First-principles data

hexagonal La2O3 [P-3m1, no. 164], substitutional tin impurity at the lanthanum site (Sn_La), charge -1, atom: O with 1 Sn at 2.19 Å and 3 La at 2.39 Å, 2.2 Å from the defect by HSE06 ΔSCF on r2SCAN geometries (remark: such values missed their lab check) → O 1s binding energy shift with respect to the corresponding site in the pristine bulk 0.07 eV, O 1s BE shift referenced to the mean over O sites in the pristine host 0.20 eV
TiO2 (anatase), epitaxial (001) film, +3% in-plane biaxial strain, P41212 symmetry by r2SCAN+rVV10 (remark: not checked against measurements) → fraction of O character at the top of the valence band 0.97, CBM Ti fraction 0.95, CBM O fraction 0.05